Calculated properties

Ge7Si3 (#160), under biaxial strain of +3% in the (0001) plane by DFT-PBEsol -> mean in-plane stress, positive in tension 4.694 GPa
Ge3Si3N8 (#143), under biaxial strain of +3% in the (11-20) plane by DFT-PBEsol -> mean in-plane stress, positive in tension 11.09 GPa
PdPtCo2 (#47), under biaxial strain of -0.75% in the (001) plane by EAM (force field) -> mean in-plane stress, positive in tension -2.291 GPa
RuFe (#221), under biaxial strain of -1% in the (001) plane by DFT-PBEsol (remark: doubtful) -> mean in-plane stress, positive in tension 0.497 GPa
cubic perovskite NbSrO3 (#221), under biaxial strain of -1.2% in the (001) plane by DFT-PBE -> mean in-plane stress, positive in tension -4.568 GPa
AlInGa2Sb4 (Pm), +0.8% biaxial strain in the (001) plane by DFT-PBE (remark: doubtful: the k-mesh, or the interpolation on it, may be too coarse) -> mean in-plane stress, positive in tension 0.641 GPa
ideal β-cristobalite GeO2, under biaxial strain of +2% in the (110) plane by DFT-PBEsol -> mean in-plane stress, positive in tension 3.408 GPa
SiCO4 (#3), under biaxial strain of -3.6% in the (010) plane by DFT-PBEsol -> mean in-plane stress, positive in tension -10.16 GPa